First-principles data

When the etch step (*O)3SiF + HCl(g) → (*O)2SiClF + *OH (HCl breaking the Si-O back bond) on (101) face of α-cristobalite SiO₂ carrying 4.9 NH₂ per nm² (1.63 nm² supercell) is calculated with r2SCAN+rVV10 (remark: the surface is metastable, as it has a lower form; so low a frequency is only rough), the transition-state imaginary frequency ν‡ (lower limit) is 56 cm⁻¹. We ran r2SCAN+rVV10 on the etch step Cl2(g) → Cl (on a further Ge) + Cl (on a further Si), with the surface's Si-Ge parted (the first reaction of Cl2 near the Ge-Si back bond of (*Ge)(*Si)(*SiH)GeH) on dimerized Si₀.₅Ge₀.₅(100)-(2×1) with all dimer atoms singly capped by hydrogen (at a site with one Ge that starts bonded to H at 1.54, Si at 2.40, Si at 2.46 and Ge at 2.44 Å, 1.22 nm² cell) (remark: one random arrangement of the alloy; so low a frequency is only rough) and found that its transition-state imaginary frequency ν‡ (lower limit) is 121 cm⁻¹.